{"compound": "Fe1 Nb1 V1", "space_group": "Imma", "system": "under biaxial strain of -2.4% in the (010) plane", "method": "PET-OMat-S (machine-learned potential)", "remark": "without LO-TO splitting", "highest phonon wavenumber at q = 0 (without LO–TO splitting) [cm^-1]": 380}
{"compound": "Ge1 S3 Sb1", "space_group": "R-3", "method": "rVV10", "remark": "without LO-TO splitting", "highest phonon wavenumber at q = 0 (without LO–TO splitting) [cm^-1]": 355}
{"compound": "Ga1 Nb1 O4", "space_group": "I-4", "method": "PET-OMat-S (machine-learned potential)", "remark": "without LO-TO splitting", "highest phonon wavenumber at q = 0 (without LO–TO splitting) [cm^-1]": 994}
{"compound": "Ag2 Al3 Co1", "space_group": "P4/mmm", "system": "lattice parameters set to Ir2CoAl3 values", "method": "DFT-r2SCAN", "remark": "without LO-TO splitting", "highest phonon wavenumber at q = 0 (without LO–TO splitting) [cm^-1]": 469}
{"compound": "AgAcPb2Se4", "space_group": "I4/mmm", "system": "on the lattice of NaAcPb2Se4", "method": "DFT-PBEsol", "remark": "without LO-TO splitting", "highest phonon wavenumber at q = 0 (without LO–TO splitting) [cm^-1]": 156}
{"compound": "ScCu4Al", "space_group": "F-43m", "method": "DFT-HSE06", "remark": "without LO-TO splitting", "highest phonon wavenumber at q = 0 (without LO–TO splitting) [cm^-1]": 325}
{"compound": "Al1 Ca1 Ge2 In1", "space_group": "P3m1", "system": "lattice parameters set to SrInAlGe2 values", "method": "DFT-PBEsol", "remark": "without LO-TO splitting", "highest phonon wavenumber at q = 0 (without LO–TO splitting) [cm^-1]": 254}
{"compound": "In4GaP3As2", "space_group": "R3m", "system": "-1.5% uniaxial strain along [11-20]", "method": "MACE-MPA-0 (machine-learned potential)", "remark": "without LO-TO splitting", "highest phonon wavenumber at q = 0 (without LO–TO splitting) [cm^-1]": 328}